Computed values

According to r2SCAN+rVV10, the reaction OH* + N2H4 → NHNH2* + H2O (surface group's replacement) on hydroxylated (001) surface of anatase TiO2, bearing 4.7 terminal OH groups per square nanometre (1.28 nm² cell) has a bond distance of the new Ti-N bond in the product state of 1.89 Å. At the r2SCAN+rVV10 level, the reaction N-H* + Ti(NMe2)4 → N-Ti(NMe2)3* + HNMe2 (first ligand exchange) on AlN(10-10) passivated with one NH2 group per top-layer Al and one H atom per top-layer N (0.93 nm² cell) (remark: other bonds change too) shows a final-state Ti–N bond length (new bond) of 2.06 Å.